| Crystal | Symmetry | System | Functional | Remark | Bader charge on V for defect charge state q = +1 [e] | Bader charge on V for defect charge state q = 0 [e] | Bader charge on V for defect charge state q = -1 [e] | Bader charge on V for defect charge state q = -2 [e] |
|---|---|---|---|---|---|---|---|---|
| tetragonal barium titanate | P4mm | substitutional vanadium on the titanium site | r2SCAN meta-GGA | the perfect host is probably unstable at 0 K | 2.32 | 2.16 | 1.95 | 1.76 |